[TM] NaIn2GaI4 [P2/m]: average volume per atom = 37 Å^3/atom
[DFT (PBEsol)] ordered ZnS0.25Se0.5Te0.25 [R3m]: average volume per atom = 23 Å^3/atom